Simulation summary

C5H8ClNO3 in P212121; HSE06 hybrid DFT; calculated band gap 6.03 eV